Simulation summary

a free-standing (100) film of 6 cation layers cut from polar orthorhombic (Pca21) ZrO2, polar axis c, 2×1 cell, bare | r2SCAN+rVV10 (remark: not checked against measurements) | mean interplanar spacing of cation planes 1 and 2 over both film surfaces, indexed from each surface inwards 2.670 Å | mean interplanar spacing of cation planes 2 and 3 over both film surfaces, indexed from each surface inwards 2.660 Å | mean interplanar spacing of cation planes 3 and 4 over both film surfaces, indexed from each surface inwards 2.653 Å
unsupported (110) nanosheet comprising 6 cationic layers of t-HfO2 (P42/nmc), Miller indices referred to a 3.6 × 3.6 × 5.2 Å cell, NH substituted for O, 2 per 26 Å² surface cell on each side | r2SCAN+rVV10 (remark: not checked against measurements; it may have no barrier to the lower form; only metastable) | mean interplanar spacing of cation planes 1 and 2 over both film surfaces, indexed from each surface inwards 2.510 Å | mean interplanar spacing of cation planes 2 and 3 over both film surfaces, indexed from each surface inwards 2.545 Å | mean interplanar spacing of cation planes 3 and 4 over both film surfaces, indexed from each surface inwards 2.534 Å
unsupported (100) nanosheet comprising 7 cationic layers of t-Hf0.5Zr0.5O2 (P42/nmc), clean slab, Hf and Zr on alternating planes, indexed to a 3.6 × 3.6 × 5.2 Å bulk cell | r2SCAN+rVV10 (remark: not checked against measurements; the film left that phase as it relaxed, and what it became depends on the search) | mean interplanar spacing of cation planes 1 and 2 over both film surfaces, indexed from each surface inwards 1.262 Å | mean interplanar spacing of cation planes 2 and 3 over both film surfaces, indexed from each surface inwards 2.215 Å | mean interplanar spacing of cation planes 3 and 4 over both film surfaces, indexed from each surface inwards 1.687 Å
substrate-free film with 6 layers of cations cut parallel to (100) from a theta-phase Al2O3 crystal (C2/m), planes indexed in a 11.8 × 2.9 × 5.6 Å lattice, (2×1) surface mesh, loading of 5 H2O/33 Å² on each face | r2SCAN+rVV10 (remark: not checked against measurements; some molecules are loosely bound and turn easily; sensitive to the arrangement of H) | cation interlayer distance d_1,2, counted from the higher-vacuum-level face 2.842 Å | cation interlayer distance d_2,3, counted from the higher-vacuum-level face 2.870 Å | cation interlayer distance d_3,4, counted from the higher-vacuum-level face 2.842 Å | cation interlayer distance d_4,5, counted from the higher-vacuum-level face 2.871 Å | cation interlayer distance d_5,6, counted from the higher-vacuum-level face 2.843 Å
free-standing rutile (P42/mnm) TiO2(110) slab with 2 cation layers, bare surfaces | r2SCAN+rVV10 (remark: not checked against measurements) | mean interplanar spacing of cation planes 1 and 2 over both film surfaces, indexed from each surface inwards 3.279 Å
(10-10) slab in vacuum with 6 cation layers cleaved from bulk wurtzite AlN (space group P6_3mc), 2×1 supercell, 2 NH3 adsorbed on each surface per 31 Å² cell | r2SCAN+rVV10 (remark: not checked against measurements) | mean interplanar spacing of cation planes 1 and 2 over both film surfaces, indexed from each surface inwards 2.697 Å | mean interplanar spacing of cation planes 2 and 3 over both film surfaces, indexed from each surface inwards 2.688 Å | mean interplanar spacing of cation planes 3 and 4 over both film surfaces, indexed from each surface inwards 2.687 Å
free-standing rutile (P42/mnm) GeO2(001) slab with 13 cation layers, bare surfaces | r2SCAN+rVV10 (remark: not checked against measurements) | mean interplanar spacing of cation planes 1 and 2 over both film surfaces, indexed from each surface inwards 1.059 Å | mean interplanar spacing of cation planes 2 and 3 over both film surfaces, indexed from each surface inwards 1.684 Å | mean interplanar spacing of cation planes 3 and 4 over both film surfaces, indexed from each surface inwards 1.322 Å | mean interplanar spacing of cation planes 4 and 5 over both film surfaces, indexed from each surface inwards 1.504 Å | mean interplanar spacing of cation planes 5 and 6 over both film surfaces, indexed from each surface inwards 1.408 Å | mean interplanar spacing of cation planes 6 and 7 over both film surfaces, indexed from each surface inwards 1.449 Å